Computed values

With r²SCAN, we obtain for Ta6CrRu (space group I4/mmm) an enthalpy of formation of -0.14 eV per atom. With optB88-vdW, we obtain for Sb substituting for Sn in Zr6AuSn (space group Pm-3) (1 in 4) (remark: doubtful: it includes the strain energy of another functional's geometry) a substitution energy of -0.15 eV.